| Compound | Space group | Functional | Remark | Formation energy referenced to the Pm-3m phases of CoSi and CoAl [meV/atom] |
|---|---|---|---|---|
| cobalt aluminum silicide Co<sub>4</sub>AlSi<sub>3</sub> | Im-3m | PBEsol+SOC | doubtful: it includes the strain energy of another functional's geometry | -41.10 |